Simulation summary

With r2SCAN meta-GGA, we obtain for W2NdO7 (Cmcm, no. 63) a formation energy of -2.64 eV/atom.